First-principles data

DFT (r2SCAN) gives orthorhombic CaNi2O5 (Pmmn) a mean atomic volume of 12.8 Å3/atom.
DFT (r2SCAN) predicts that orthorhombic Sc2KF7 (Cmmm) has a mean atomic volume of 14.0 Å3/atom.
DFT (r2SCAN) gives tetragonal CuTi2 (I4/mmm) a mean atomic volume of 15.2 Å3/atom.
r2SCAN+U predicts that Ti4O5 (I4/m) has a mean atomic volume of 10.6 Å3/atom.
DFT (r2SCAN) predicts that orthorhombic zinc metagermanate (ZnGeO3) (Pnma) has a mean atomic volume of 9.3 Å3/atom.
DFT (r2SCAN) predicts that a disordered solid solution of (Al0.25Rh0.75)2O3 (R-3c) has a mean atomic volume of 10.1 Å3/atom.
DFT (r2SCAN) gives orthorhombic Cu3Sr2O5 (Immm) a mean atomic volume of 12.4 Å3/atom.
DFT (r2SCAN) predicts that a disordered solid solution of CuIn0.375B0.625Se2 (I-42d) has a mean atomic volume of 19.6 Å3/atom.